DFT results

magnesium boron nitride in P63/m by PET-OMat-S (machine-learned potential) (remark: without LO-TO splitting) → highest Γ-point phonon frequency 990 cm⁻¹
Zr2Si2SeS in P4mm by DFT-r2SCAN → K0 96 GPa
Cd2Mg2SSe3 in P3m1, (11-20) biaxial strain, ε = +2% by DFT-r2SCAN → volume per atom 27.2 Å^3/atom
InPtCu2 in I4/mmm by SCAN → electronic density of states near the Fermi level (within about 0.2 eV) 0.333 states/eV per atom, ⟨vF⟩ 10.25 10⁵ m/s
HfZnCu2S4 in I-42m by DFT-HSE06 (remark: without LO-TO splitting) → highest Γ-point phonon frequency 373 cm⁻¹
Al5Rh3Ir2 in P4/mmm by MACE-MPA-0 (machine-learned potential) → elastic stiffness constant C44 123.7 GPa, polycrystalline Poisson's ratio ν (Hill average) 0.294, longitudinal sound speed in the polycrystalline material 6.018 km/s, transverse sound velocity vt of the polycrystalline aggregate 3.250 km/s, Debye temperature derived from elastic moduli 453.0 K
Ga2BP3 in P3m1 by DFT (LDA) → transverse sound velocity vt of the polycrystalline aggregate 4.126 km/s, Debye temperature derived from elastic moduli 532.1 K
wurtzite-derived Mg2PN3, uniaxial strain ε = +0.5% along [001] by DFT-r2SCAN → maximum distance from P to its first-shell neighbors 1.698 Å, average transverse strain -0.132 %
Pd2TiHf3 in P4mm by DFT-PBEsol → lowest ω_opt(Γ) (< 0 if imaginary) 66.24 cm⁻¹
Ni5Mn in Cmmm by MACE-MPA-0 (machine-learned potential) → volume per atom 11.3 Å^3/atom
RbCsTe2 in Pmc21 by DFT-PBEsol → CBM effective mass 0.88 m_0
NaH2I in Pmmn by r2SCAN+D3(BJ) → CBM effective mass 0.38 m_0